Computed values

compound; space group; system; method; result
super-Cmcm indium antimonide; -; (0 0 1) facet; r²SCAN; r²SCAN adsorption energy E_ads of molecularly adsorbed H2O -0.35 eV
HfTiRe; P4/nmm; -; r²SCAN; magnetization M 0.00 μB/atom